DFT results

Fe6AlGe (P-6m2, No. 187) by HSE06 => DOS within ~0.4 eV of EF 0.396 states/eV per atom, near-EF spin polarization -37.54 %, largest atomic spin magnetic moment 2.927 Bohr magnetons
purple plague (AuAl2), nickel dopant on a gold site, 1 in 8 by r2SCAN => DOS within ~0.4 eV of EF 0.301 states/eV per atom
RuRh4Al5 (P4/mmm, No. 123), palladium dopant on a ruthenium site, 1 in 4 by PBEsol => DOS within ~0.4 eV of EF 0.240 states/eV per atom
Hf3NbAl8 (R3m, No. 160), neutral missing hafnium atom (next to 12 Al and 4 Hf), 48-atom cell by PBEsol => DOS within ~0.4 eV of EF 0.429 states/eV per atom
D022 TiAl3 (I4/mmm), Ta substituting for Ti, 1 in 9 by vdW-DF-cx => DOS within ~0.4 eV of EF 0.422 states/eV per atom
Nb3GaC (Cmcm, No. 63) by HSE06 => DOS within ~0.4 eV of EF 0.347 states/eV per atom
HfTi2Mn8Zn (P3m1, No. 156), tungsten dopant on a manganese site (next to 3 Hf, 6 Mn and 3 Ti), 12.5% W by PBEsol => DOS within ~0.4 eV of EF 1.092 states/eV per atom
MgRh4In3 (I4/mmm) by EV93 => DOS within ~0.4 eV of EF 0.262 states/eV per atom
B1 HfC, bismuth dopant on a hafnium site, 1 in 16 by vdW-DF3-opt1 => DOS within ~0.4 eV of EF 0.228 states/eV per atom
Ba2MgAg3Sn4 (P-4m2, No. 115), neutral missing silver atom (5-fold site), 30-atom cell by PBEsol => DOS within ~0.4 eV of EF 0.467 states/eV per atom
Y2PoTe (P4/mmm) by r2SCAN => DOS within ~0.4 eV of EF 0.579 states/eV per atom, alloy formation enthalpy from the Fm-3m parent compounds YPo and YTe 9.948 meV/atom
Sc3Pd2Zn7 (C2/m, No. 12), neutral missing scandium atom (15-fold site), 36-atom cell by r2SCAN => DOS within ~0.4 eV of EF 0.602 states/eV per atom